crystal & symmetry & case & theory & remark & result \\
\hline
GaN & - & K atom occupying a Ga lattice site, net spin 0 μB at charge +2 and 1 μB at charge +1 & HISS & the spin is unsure; may be a broken-symmetry spin state; such barriers missed their lab check, and real ones can be far lower & classical capture barrier from the configuration-coordinate curves (hole capture at charge +1) 0.00 eV; Marcus capture barrier (hole capture at charge +1) 0.00 eV \\
monoclinic HfO2 & No. 14 & C atom occupying an O lattice site, on the O site with 3 Hf neighbours at a mean 2.08 Å, net spin 0 μB at charge +4 and 1 μB at charge +3, in a metastable form at charge +4 & DD-r2SCAN & it has rearranged away from the named sites; the host also self-traps holes; such barriers missed their lab check, and real ones can be far lower & classical capture barrier from the configuration-coordinate curves (hole capture at charge +3) 0.35 eV; Marcus capture barrier (hole capture at charge +3) 0.31 eV \\
beta-Si3N4 & P63/m & interstitial Fe, net spin 3 μB at charge -1 and 2 μB at charge -2, in a metastable form at charge -2 & HISS & a real capture probably passes through an excited state; such barriers missed their lab check, and real ones can be far lower & classical capture barrier from the configuration-coordinate curves (electron capture at charge -1) 0.02 eV; Marcus capture barrier (electron capture at charge -1) 0.01 eV \\
low quartz (SiO2) & - & native O interstitial, net spin 1 μB at charge -1 and 0 μB at charge -2, in a metastable form at charge -2 & r2SCAN & the carrier changes its orbital on the way; such barriers missed their lab check, and real ones can be far lower & classical capture barrier from the configuration-coordinate curves (electron capture at charge -1) 0.04 eV; Marcus capture barrier (electron capture at charge -1) 0.08 eV \\
4H-SiC & P63mc & P on C's site next to a vacancy of Si, on the hexagonal site of Si and the quasi-cubic site of C, net spin 0 μB at charge -1 and 1 μB at charge -2, in a metastable form at charge -2 & r2SCAN & the same atoms are lower as another defect; such barriers missed their lab check, and real ones can be far lower & classical capture barrier from the configuration-coordinate curves (electron capture at charge -1) 0.00 eV; Marcus capture barrier (electron capture at charge -1) 0.00 eV; Marcus capture barrier (hole capture at charge -2) 1.65 eV \\